DFT results

Crystal & Space group & System & Functional & Remark & Isotropic ⁴⁷Ti hyperfine coupling a [MHz] & Axial ⁴⁷Ti hyperfine coupling b (A∥ = a + 2b) [MHz] \\
\hline
tetragonal TiSrO3 & I4/mcm, #140 & substitutional copper on the titanium site, charge -2, spin 1/2, about C1 symmetry, nucleus: Ti with 6 O at 1.86 to 2.06 Å, 3.84 Å from the atom with the most spin, mean of 2 alike & HSE06 & hardly checked against measurements for such a metal; some of the distortion may be the host's own & -5.86 & -0.81 \\